lead beryllium germanide PbBe2Ge2 (#129), uniaxial strain ε = +1.5% along [100] by DFT-LDA => calculated band gap 0.00 eV